formula  space group  method  bulk modulus [GPa]
YAl2Ge2  P-3m1  r2SCAN  78
CaBiO3  P2_1/c  r2SCAN  124
Sc5MgCo4  P4/mmm  r2SCAN  79
Zr2Ag  I4/mmm  r2SCAN  107